Computed values

Q: What does r2SCAN give for tungsten hemicarbide (W2C) (#162)?
A: The intraband plasma frequency Ω_p is 5.1 eV, the root-mean-square Fermi velocity is 0.48 ×10⁶ m/s, the DOS at E_F summed over both spin channels is 0.54 per eV per atom, the total e–ph coupling constant is 1.11, the transport e-ph coupling strength (λ_tr) is 1.09 and the λ_tr-weighted median phonon energy is 14 meV.